Ge2H6 adsorbed on amorphous HfO2 surface bearing 6.7 OH groups per nm² (1.19 nm² periodic slab, gas held at 10 Pa) was studied in transition-state theory on rev-vdW-DF2//r2SCAN+rVV10 (remark: not checked against measurements; one patch of a glass that a learned potential made), where its log10 of the equilibrium fractional coverage by the intact molecule, ignoring reactions (250 °C) equals -7.4.